Calculated properties

crystal & symmetry & case & method & average DOS within approximately ±0.2 eV of the Fermi level [states/eV per atom] \\
\hline
Ti2SiGe & Pmn2_1, no. 31 & (100) slab, thickness t = 7.3 Å & DFT (r2SCAN) & 0.602 \\